Calculated properties

bare, unpassivated (1̄11) surface of the monoclinic polymorph of HfO₂, W atom (bonded to 6 F, and to O of the surface) of intact adsorbed WF6, at a coverage of 0.76/nm² by r2SCAN+rVV10 (remark: at best metastable, as a reacted form is lower) -> shortest W–F bond length 1.85 angstrom, length of the longest tungsten–fluorine bond 2.14 angstrom, tungsten–oxygen bond distance to the surface 1.83 angstrom, height above the topmost non-hydrogen atom of the adsorbate-free surface 1.7 angstrom
α-cristobalite SiO2(101) with 4.9 single silanols per nm², W atom (in C2H5F4W; bonded to 4 F and C, and to O of the surface) of the adsorbed product of the step O-WF5* + BEt3 → O-WEtF4* + BEt2F (earlier: WF6 binds at O-H and loses F as HF), coverage 0.61 per nm² by r2SCAN+rVV10 (remark: the product may have lower forms) -> shortest W–F bond length 1.84 angstrom, length of the longest tungsten–fluorine bond 1.91 angstrom, tungsten–carbon bond length 2.12 angstrom, tungsten–oxygen bond distance to the surface 1.83 angstrom, height above the topmost non-hydrogen atom of the adsorbate-free surface 1.9 angstrom